Within r2SCAN on r2SCAN+rVV10 geometries, a freestanding (100)-oriented HfO₂ thin film 6 cation layers thick, cut from the ferroelectric orthorhombic Pca2_1 phase (polar axis along c, 1×2 supercell, clean surfaces, 2 Sm substituting for Hf in the outermost cation layer, 1 O vacancy, both per 51 Å² supercell) (remark: not checked against measurements; the doped film is only metastable) is found to have a Sm doping energy relative to bixbyite Sm₂O₃ as reactant and monoclinic HfO₂ as product of -0.024 eV per Sm and a change in vacuum-level discontinuity on dopant incorporation (surface near the dopants minus remote surface) of -1.46 eV.

The recoil ejection of B from the surface of free monolayer of h-BN (kick along the outward normal to the B atom, which has 3 B-N bonds to the surface and is outermost, 4.06 nm² cell at 0 K) was studied in PBEsol on r2SCAN geometries (remark: not checked against measurements), where its neutral B removal energy at frozen geometry equals 17.41 eV.

SiH3Cl adsorbed on Ru/Si-terminated CsCl-type RuSi(110) precovered with 3.1 PF3 per nm² (slab area 0.97 × 10⁻¹⁴ cm² per cell) was studied in rev-vdW-DF2 (remark: it may split as it lands), where its shortest interfacial Si–Ru bond, adsorbate Si to surface Ru equals 2.39 angstrom, its shortest silicon-silicon bond from adsorbate to surface equals 2.90 angstrom, its shortest interfacial H–Ru bond, adsorbate H to surface Ru equals 1.67 angstrom, its max. Si-H bond length (adsorbate) equals 1.85 angstrom and its d_Si–Cl of the adsorbed species equals 2.08 angstrom.

The recoil ejection of O from the surface of initially bare cubic TaN(100), then modified (added O: 7.8 per nm²) (T = 0 K, cell area A = 0.77 nm², E_recoil = 11.1 eV, outward and ⊥ surface, outermost O bound to 2 substrate Ta atoms, single trajectory) was studied in r2SCAN molecular dynamics, where its force on oxygen directed back towards the surface at 4.75 fs equals 4.57 eV/Å, its force on oxygen directed back towards the surface at 10.06 fs equals 5.74 eV/Å, its force on oxygen directed back towards the surface at 15.41 fs equals 4.44 eV/Å, its force on oxygen directed back towards the surface at 23.36 fs equals 2.05 eV/Å, its force on oxygen directed back towards the surface at 32.78 fs equals 1.22 eV/Å and its force on oxygen directed back towards the surface at 43.34 fs equals 0.71 eV/Å.